Computed values

r²SCAN run on Al2InN2Sb (Cm) finished: N-site bond length averaged over the 4 nearest neighbours = 2.088 angstrom